Zn2InSb2 (I4/mmm, no. 139), +2.4% (110) biaxial strain
functional: WC
density of states within about 0.2 eV of the Fermi level: 0.343 states/eV per atom
energy relative to the unstrained cell: 2.570 meV/atom
mean in-plane stress, positive in tension: 0.882 GPa

Y2TiIr3 (P4/mmm, no. 123)
functional: LAK
density of states within about 0.2 eV of the Fermi level: 0.452 states/eV per atom

Co4CuIn3 (P3m1, no. 156)
functional: GGA-PBEsol
density of states within about 0.2 eV of the Fermi level: 1.085 states/eV per atom
spin polarisation near the Fermi level: -62.80 %
largest spin moment on one atom: 1.682 μB

Ni2Au2In5Bi (P3m1)
functional: r²SCAN
remark: doubtful
density of states within about 0.2 eV of the Fermi level: 0.466 states/eV per atom

SrNi3O4 (Cmmm, no. 65)
functional: r²SCAN
density of states within about 0.2 eV of the Fermi level: 0.444 states/eV per atom
spin polarisation near the Fermi level: -99.37 %
largest spin moment on one atom: 1.201 μB

GeSi8C (R3m), -3% uniaxial strain along [11-20]
functional: r²SCAN
density of states within about 0.2 eV of the Fermi level: 0.056 states/eV per atom
energy relative to the unstrained cell: 8.501 meV/atom
uniaxial stress, positive in tension: -4.891 GPa

TiTa2Fe3 (P4/mmm, no. 123)
functional: mBEEF
remark: doubtful
density of states within about 0.2 eV of the Fermi level: 0.594 states/eV per atom
spin polarisation near the Fermi level: 57.92 %
largest spin moment on one atom: 1.461 μB

CaScPd2As2 (P-3m1), on the lattice of CaLaPd2As2
functional: r²SCAN
density of states within about 0.2 eV of the Fermi level: 0.401 states/eV per atom

CaYPd4Si2P2 (P4mm), +3% uniaxial strain along [110]
functional: GGA-PBEsol
density of states within about 0.2 eV of the Fermi level: 0.418 states/eV per atom
energy relative to the unstrained cell: 4.134 meV/atom
uniaxial stress, positive in tension: 2.618 GPa

Cd3PbS3Se (P4/mmm, no. 123)
functional: GGA-PBEsol
density of states within about 0.2 eV of the Fermi level: 0.147 states/eV per atom

Nb3B2 (P4/mbm, no. 127)
functional: GGA-PBEsol
density of states within about 0.2 eV of the Fermi level: 0.291 states/eV per atom

Mn2Fe3Co2Pt (C2/m, no. 12), under uniaxial strain of +3.6% in the [001] direction
functional: r²SCAN
density of states within about 0.2 eV of the Fermi level: 0.335 states/eV per atom
spin polarisation near the Fermi level: -19.05 %
largest spin moment on one atom: 3.590 μB

C40 titanium disilicide (P6222, no. 180), under uniaxial strain of +0.5% in the [1-100] direction
functional: v2-sregTM
density of states within about 0.2 eV of the Fermi level: 0.391 states/eV per atom

Ca2Fe2N3 (C2/m)
functional: GGA-PBEsol
density of states within about 0.2 eV of the Fermi level: 0.600 states/eV per atom

NbW4Mo5 (P4/mmm, no. 123), under uniaxial strain of -1% in the [001] direction
functional: r²SCAN
remark: doubtful
density of states within about 0.2 eV of the Fermi level: 0.569 states/eV per atom

Nb3W5 (Im-3m, no. 229), -3.6% (001) biaxial strain
functional: r²SCAN
density of states within about 0.2 eV of the Fermi level: 0.438 states/eV per atom
energy relative to the unstrained cell: 65.07 meV/atom
mean in-plane stress, positive in tension: -18.17 GPa

Ti3Au5 (P4/mmm, no. 123), shear strain of +2.25% between the [001] and [100] directions
functional: mBEEF
density of states within about 0.2 eV of the Fermi level: 0.593 states/eV per atom
spin polarisation near the Fermi level: 28.93 %
largest spin moment on one atom: 0.807 μB

Sc4PdCu2Ga (R-3m, no. 166), -0.5% (11-20) biaxial strain
functional: r²SCAN
density of states within about 0.2 eV of the Fermi level: 0.669 states/eV per atom
energy relative to the unstrained cell: 0.533 meV/atom
mean in-plane stress, positive in tension: -0.890 GPa

Dy2CuGa (P4/mmm, no. 123), under uniaxial strain of -2.25% in the [001] direction
functional: GGA-PBEsol
remark: not the ground state
density of states within about 0.2 eV of the Fermi level: 4.777 states/eV per atom
mean Fermi velocity: 0.588 10⁵ m/s
spin polarisation near the Fermi level: -85.03 %
largest spin moment on one atom: 4.674 μB
energy relative to the unstrained cell: 1.610 meV/atom
uniaxial stress, positive in tension: -1.140 GPa

W3Pd2 (I4/mmm, no. 139)
functional: SCAN
density of states within about 0.2 eV of the Fermi level: 0.685 states/eV per atom

ordered AgTaSe2.5S0.5 (Cm, no. 8), under uniaxial strain of +1% in the [010] direction
functional: r²SCAN
density of states within about 0.2 eV of the Fermi level: 0.023 states/eV per atom
energy relative to the unstrained cell: 0.847 meV/atom
uniaxial stress, positive in tension: 1.347 GPa

NpAsTe (P4/nmm, no. 129), under uniaxial strain of +2% in the [001] direction
functional: BEEF-vdW
density of states within about 0.2 eV of the Fermi level: 1.773 states/eV per atom
spin polarisation near the Fermi level: 89.71 %
largest spin moment on one atom: 3.731 μB
energy relative to the unstrained cell: 1.776 meV/atom
uniaxial stress, positive in tension: 1.054 GPa

V3WCN2 (Imm2), on the lattice of Nb3WCN2
functional: revTPSS
density of states within about 0.2 eV of the Fermi level: 0.753 states/eV per atom

GST124 (R-3m, no. 166)
functional: revTPSS
density of states within about 0.2 eV of the Fermi level: 0.330 states/eV per atom